With DFT-r2SCAN, we obtain for orthorhombic OsNb11 (Immm) a longest Os–X distance (X = first-shell neighbor) of 2.817 Å.